[r2SCAN] Cu₄CoTa [F4̄3m, no. 216] (remark: doubtful: a missing or small moment may come from starting with too little spin, or none): formation energy = 0.1 eV/atom
[HSE06] In₂AlSe₂O₂ [C2/m, no. 12]: formation energy = -1.1 eV/atom
[PET-OMat-S (machine-learned potential)] Al₂BeTe₄ [I4̄, no. 82]: formation energy = -0.4 eV/atom
[LDA] Hg₂Mg₂SeTe₃ [P4̄m2, no. 115]: formation energy = -0.5 eV/atom
[PET-MAD-S 1.6+D3(BJ) (machine-learned potential)] CsRbNa2TiTe4 [P2]: formation energy = -1.1 eV/atom
[PET-OMat-S (machine-learned potential)] NiCoPd₁₀ [I4/mmm, no. 139]: formation energy = 0.0 eV/atom
[MS-B86bl] PdSrSb [P6₃/mmc, no. 194]: formation energy = -0.9 eV/atom
[HSE06] VGa [Cmcm]: formation energy = -0.2 eV/atom
[r2SCAN] AlYO₂S [P4mm, no. 99]: formation energy = -3.1 eV/atom
[HSE06] Sn₄Sr₂Sb₃As [Cm, no. 8]: formation energy = -0.5 eV/atom
[r²SCAN+SOC] CdCuAgSiTe₄ [I4̄, no. 82]: formation energy = -0.2 eV/atom
[AM05] Ru2CoCu [R-3m] (remark: doubtful: it includes the strain energy of another functional's geometry): formation energy = 0.2 eV/atom
[OFR2] Pt₃Ta [Pm3̄m, no. 221]: formation energy = -0.5 eV/atom
[HSE06] HfSi₂C₃ [Imm2, no. 44]: formation energy = -0.1 eV/atom
[r²SCAN+SOC] Ag₄KNBr₂ [R3̄m, no. 166] (remark: doubtful: it includes the strain energy of another functional's geometry): formation energy = -0.1 eV/atom
[r2SCAN] Al₆Cu₃ScHf₂ [C2/m, no. 12]: formation energy = -0.4 eV/atom
[PET-OMAD-S (machine-learned potential)] GaCsTe₂ [C2/c, no. 15]: formation energy = -0.7 eV/atom
[rSCAN] ZnCdLi₂As₂ [R3m, no. 160] (remark: doubtful: it includes the strain energy of another functional's geometry): formation energy = -0.6 eV/atom
[MS-PBEl] Mg2Lu3In [P-3m1]: formation energy = -0.2 eV/atom
[WC] In3AlSb4 [P-43m] (remark: doubtful: it includes the strain energy of another functional's geometry): formation energy = -0.1 eV/atom
[HSE06] Al₂GaN₂As [Cm, no. 8] (remark: doubtful: it includes the strain energy of another functional's geometry): formation energy = -0.7 eV/atom
[r²SCAN+SOC] AlIn₃P₂As₂ [R3m, no. 160] (remark: doubtful: it includes the strain energy of another functional's geometry): formation energy = -0.4 eV/atom
[r2SCAN] Mg₂Ge₂PAs₃ [C2, no. 5]: formation energy = -0.4 eV/atom
[r²SCAN+D3(BJ)] K2NaTiOF5 [I4mm]: formation energy = -3.3 eV/atom